{"formula": "Hg2Cd3Se4Te", "sg": "Imm2", "case": "+2% biaxial strain in the (100) plane", "xc": "r2SCAN", "E_strained − E_unstrained [meV/atom]": 5.271, "mean in-plane stress (negative in compression) [GPa]": 1.469}
{"formula": "NbWTe₄", "case": "ultrathin sheet, +0.5% in-plane uniaxial strain perpendicular to the shortest lattice vector", "xc": "WC", "workfunction [eV]": 5.0}
{"formula": "Fe7Pd", "sg": "I4/mmm", "xc": "HSE12s", "theoretical bandgap energy [eV]": 0.0}
{"formula": "AgInTeSe", "sg": "Cc", "case": "P1 ordering, 67% unlike pairs", "xc": "MACE-MPA-0 (machine-learned potential)", "volume [A^3/atom]": 32}
{"formula": "VCr", "sg": "Imma", "xc": "HSE03", "transverse sound velocity v_t of the polycrystalline aggregate [km s⁻¹]": 3.558, "elastic Debye temperature θ_D [K]": 519.1}
{"formula": "Sn₃CuO₄", "sg": "Amm2", "xc": "r²SCAN+rVV10", "average DOS within approximately ±0.2 eV of the Fermi level [states/eV per atom]": 0.219}
{"formula": "C8H18N2S4", "sg": "C2/m", "xc": "rVV10", "electron effective mass m* [m_e]": 1.59}
{"formula": "FeCoPt₂", "sg": "P4/mmm", "xc": "AM05+SOC", "average DOS within approximately ±0.2 eV of the Fermi level [states/eV per atom]": 0.809, "largest atomic spin magnetic moment [Bohr magnetons]": 2.946, "largest orbital moment magnitude on any atom [Bohr magnetons]": 0.077}
{"formula": "InGa₆As₅P₂", "sg": "Imm2", "xc": "PET-MAD-S 1.6 (machine-learned potential)", "volume [A^3/atom]": 23}
{"formula": "Al4SiO8", "sg": "C2/m", "case": "-2.4% biaxial strain in the (001) plane", "xc": "PBEsol", "electron effective mass m* [m_e]": 0.41}
{"formula": "V₂Hf₂O₇", "sg": "C2/m", "xc": "PBEsol", "largest atomic spin magnetic moment [Bohr magnetons]": 1.844}
{"formula": "CaMnAl6", "sg": "P4/mmm", "xc": "MACE-MPA-0 (machine-learned potential)", "remark": "doubtful: it relaxed to a cell whose proportions differ from the given one's by over 8%", "Hill shear modulus [GPa]": 32.94, "Young's modulus (Voigt–Reuss–Hill average) [GPa]": 85.55, "elastic tensor component C11 [GPa]": 105.9, "elastic tensor component C12 [GPa]": 45.10, "elastic tensor component C13 [GPa]": 56.53, "elastic tensor component C33 [GPa]": 110.5}